harmonic transition-state theory on optB88-vdW//rev-vdW-DF2 gives H atom transfer from adsorbed CH3CH2CH2C to the Si-terminated Mo3Si(110) surface, leaving CH3CH2CHC* (remark: the same calculation in rev-vdW-DF2 missed its lab check on barriers) a 200 °C forward rate constant, log10(k/s⁻¹) of 8.3, a 300 °C forward rate constant, log10(k/s⁻¹) of 9.1, a 400 °C forward rate constant, log10(k/s⁻¹) of 9.6 and a base-10 logarithm of the per-site reverse rate constant in s⁻¹ at 300 °C and unit coverages of 10.8.
r2SCAN+rVV10//rev-vdW-DF2 predicts that *SiH3N(C(CH3)(NCH3))(CH3) → *SiH2N(C(CH3)(NCH3))(CH3) + *H on δ-Ni2Si(100) (Ni-term., b < a < c) (remark: the same calculation in rev-vdW-DF2 missed its lab check; it probably has a faster way to split) has an activation barrier relative to the adsorbed reactant of 0.01 eV and a transition-state energy relative to the gas-phase reactant of -3.21 eV.
r2SCAN+rVV10 predicts that Zn-Si co-doped wurtzite AlN with 16.7% Zn and 16.7% Si on the cation sites ((0001) film, equibiaxial strain +3%, one SQS realization, cell contents Al32Zn8Si8N48) has a mass density of 3.648 g cm⁻³, an effective polar phonon frequency perpendicular to the c axis of 579 cm⁻¹ and an effective polar phonon frequency along the c axis of 569 cm⁻¹.
r2SCAN+rVV10 predicts that cerium-doped tetragonal-phase Hf0.5Zr0.5O2 (P42/nmc), doping level 6.25% of cation sites (in-plane lattice fixed to the polar phase's (111) plane at -1% biaxial strain, most stable orientation of this phase, one Hf15Zr15Ce2O64 special quasirandom structure) has an effective coordination of Ce atoms of 7.6, a mean bond length of cerium atoms of 2.291 Å, an effective coordination of Hf atoms of 6.6, a mean bond length of hafnium atoms of 2.138 Å, an effective coordination of Zr atoms of 6.7 and a mean bond length of zirconium atoms of 2.155 Å.
r2SCAN+rVV10 predicts that a supported Al_5 cluster on a single layer of MoS2 (lowest in energy among the flat-lying isomers) has a min. d(Al–Al), intracluster of 2.59 Å, a closest contact with a surface S atom of 2.36 Å, a Bader net charge on the supported cluster (positive = electron-deficient) of 1.79 e, a Σm_Hirshfeld over the cluster atoms (spin only) of 0.2 μ_B and a metal–support adhesion energy of the whole cluster, with the free cluster held in its adsorbed shape (positive if bound) of 2.16 eV.
TASK predicts that V2AlC MAX phase (P6_3/mmc) (remark: not checked against measurements) has a ballistic conductance per unit area across the (0001) plane of 0.331 ×10¹⁵ S/m², a ballistic conductance per unit area across the (10-10) plane of 0.762 ×10¹⁵ S/m², a ballistic conductance per unit area across the (11-20) plane of 0.760 ×10¹⁵ S/m², a ballistic conductance per unit area across the (10-11) plane of 0.753 ×10¹⁵ S/m² and a mean ballistic G/A, averaged over all planes of 0.649 ×10¹⁵ S/m².
detailed balance with unit sticking on optB88-vdW//rev-vdW-DF2 predicts that MoOCl3 adsorbed on Mo(110) (remark: the same calculation in rev-vdW-DF2 missed its lab check on binding energies; some starts fell apart, so it may be short-lived) has a log10 of the thermal desorption rate constant k_des in s⁻¹ at 200 °C of -36.2, a log10 of the thermal desorption rate constant k_des in s⁻¹ at 300 °C of -26.6 and a log10 of the thermal desorption rate constant k_des in s⁻¹ at 400 °C of -19.8.
DFT-PBEsol gives Ru_2 cluster on hydroxylated α-Al2O3(0001) with 15.3 bridging OH groups per nm² (lowest-lying isomer found, unreacted with the support) (remark: the same calculation in r2SCAN+rVV10 missed its lab check; rests on an intact structure that is metastable against reacting with the surface) a −E_form per atom of the adsorbed cluster, relative to isolated adatoms (positive = stable) of 2.07 eV and a detachment energy of one atom to an isolated adatom of 4.15 eV.
r2SCAN+rVV10 gives the reaction SiH4(g) + H* → SiH3* + H2(g) (exchange with a surface group; the molecule's Si atom gives one of its own H atoms to the leaving group, and takes the surface's) at a surface Si atom on hydrogen-terminated Si(001)-2×1 surface (surface supercell of 2.36 nm²) a d(Si-Si) of the new bond, product of 2.34 Å and a bond distance of the new Si-H bond in the product state of 1.49 Å.
r2SCAN+rVV10 gives the ligand transfer O* + COCl2 → O-COCl* + Cl*, which hands Cl to a top Zn atom (originally bonded to 3 O) on clean wurtzite ZnO(10-10) surface (cell area 1.34 nm²) a Bader charge on the reacting Zn atom in the transition state of 1.26 e, a Bader charge on the reacting O atom in the transition state of -1.18 e, a Bader charge on the reacting C atom in the transition state of 1.39 e and a Bader charge on the reacting Cl atom in the transition state of -0.15 e.
DFT-r2SCAN gives F on O's site next to a vacancy of Zr in HfZrO4 (Pc) (polar orthorhombic phase, Hf and Zr in alternate (001) planes, charge -1, on the O site with 2 Hf at 2.04 to 2.13 Å and 1 Zr at 2.17 Å) (remark: such values missed their lab check) an initial-state chemical shift of the oxygen 1s binding energy for one atom 2.1 Å from the centre of the defect, referenced to the perfect lattice of 1.08 eV, an initial-state chemical shift of the oxygen 1s binding energy for one atom 2.2 Å from the centre of the defect, referenced to the perfect lattice of -0.70 eV, an initial-state O 1s core-level binding-energy shift relative to the perfect crystal (single atom 2.4 Å from the defect center, lower value of the 2 inequivalent sites at that distance) of -0.94 eV, an initial-state O 1s core-level shift (CLS, binding-energy scale) from pristine bulk for one atom in the shell 2.4 Å from the defect center, higher in value of the shell's 2 site classes of 1.88 eV, an initial-state chemical shift of the oxygen 1s binding energy for one atom 2.7 Å from the centre of the defect, referenced to the perfect lattice of 0.03 eV and an initial-state chemical shift of the oxygen 1s binding energy for one atom 3.2 Å from the centre of the defect, referenced to the perfect lattice of -0.07 eV.
PBE0-D3(BJ)//ωB97X-D3(BJ) predicts that the gas-phase dissociation SiCp → Si + Cp (remark: not checked against measurements) has a bond dissociation energy at 0 K of 3.15 eV.
DFT-HSE06 gives one extra H2O molecule (intact or dissociated into two OH groups) in amorphous In-Ga-Zn-O (In:Ga:Zn = 1:3:6) (at a site beside a void where it rests at charge 0 as two hydroxyls, with O bonded to Ga at 1.93 Å, Zn at 2.18 Å, In at 2.28 Å, and O bonded to Zn at 2.00 Å, Zn at 2.08 Å, Ga at 2.12 Å, Fermi level at the conduction band minimum, against water vapour) (remark: a learned potential made the glass; not checked against measurements, and a related check on crystals missed; without dispersion; one site in one model) an energy required to form the defect in charge state 0 of -0.71 eV.
DFT-PBEsol predicts that polar orthorhombic ZrO2 (space group Pca2_1) with 6.25% of the cations replaced by Gd and 6.25% by Ta (mechanically free, single Zr28Gd2Ta2O64 SQS, monodomain, long axis as 1, polarization as 3, sign of P taken from the fluorite reference) (remark: not checked against measurements) has a stiffness matrix element C11 of 352 GPa, a stiffness matrix element C22 of 368 GPa, a stiffness matrix element C33 of 353 GPa, a stiffness matrix element C23 of 124 GPa, a stiffness matrix element C13 of 110 GPa and a stiffness matrix element C12 of 142 GPa.
rev-vdW-DF2 predicts that H atom transfer from adsorbed CH3C(O)CHC(CH2)O to the Si-terminated CoSi2(111) surface, leaving CH3C(O)CHC(CH)O* (remark: this method missed its lab check; the surface itself rearranges) has an activation barrier relative to the adsorbed reactant of 0.87 eV.
DFT-PBEsol gives sphalerite-structure Al0.83Sc0.17N:La (4.17 at.% of cations) (0 GPa, Al38Sc8La2N48 quasirandom supercell, single configuration) (remark: not checked against measurements) a total energy relative to the wurtzite structure of 72.7 meV per formula unit.